Simulation summary

DFT-PBE predicts that O substituting for F in Ca3PbF8 in Pm-3m (1 in 16) has a substitutional energy of 3.57 eV.
DFT-PBE gives VFeB2 in Amm2, No. 38 (remark: without LO-TO splitting) a maximum zone-center phonon frequency (no LO-TO splitting) of 798 1/cm.
DFT (LDA) gives a boron atom occupying a carbon lattice site (BC) (site 1 of 3) in Si2CGe in Cm, No. 8 (dopant: B, 11.1%) a lattice parameter a of 11.56 angstrom, a b of 3.354 angstrom, a length of lattice vector c of 10.00 angstrom, a doped-site bond distance d_avg, averaged over the 4 nearest neighbours of 1.978 angstrom and a lattice volume change on a per-atom basis of 0.621 %.
DFT (LDA) gives a scandium atom occupying a titanium lattice site (ScTi) in HfTiGe2Si2 in F222, No. 22 (dopant: Sc, 16.7%) a density of electronic states g(E) within roughly 0.4 eV on either side of the Fermi level of 0.371 states/eV per atom.
DFT-PBE predicts that a PdAs2(001) slab in C2/c, No. 15 (10.6 Å thick film) has a calculated bandgap energy of 0.00 eV.
hybrid DFT (HSE06) predicts that a (001) film of LaBi (about 10 Å thick, with Ga for the outermost La) has a calculated bandgap energy of 0.00 eV.
DFT-PBEsol predicts that a TaNbCN(100) slab in Imm2, No. 44 (4.5 Å thick film) (remark: doubtful: it includes the strain energy of another functional's geometry) has a surface energy σ of 3.20 J/m2.
PET-OMat-S (machine-learned potential) predicts that Li2TaNbS6 in R3, No. 146 has a V/N of 20.0 Å³ per atom.